First-principles data

Zr$_6$AlSn in Pm$\bar{3}$, zinc replacing aluminum, 1 in 4 | DFT (r2SCAN) | lattice constant a: 5.586 Å | mean distance from the doped site to its 12 nearest neighbours: 3.120 Å | change in volume per atom: -0.229 %
ordered PdTe$_{0.75}$S$_{1.25}$ in R3 | DFT (PBE) | volume: 20 Å³ per atom